First-principles data

Calculations on the etch step (*N)2(*NH)SiF + HF(g) + HF(g) → (*N)(*NH)SiF2 + *NH + HF(g) (HF breaking the Si-N back bond (to *N), with a second HF as the proton's relay) on β-Si3N4(0001) with 6.0 × 10¹⁴ OH/cm² and 6.0 × 10¹⁴ NH/cm² (simulation cell of 1.50 nm²) with HSE06-D3(BJ)//r2SCAN+rVV10 with a CCSD(T) cluster correction (remark: not checked against measurements; the surface is metastable, as it has a lower form) yield a total binding energy of the two coadsorbed reactants relative to the free molecules and surface (negative if bound) of -0.92 eV.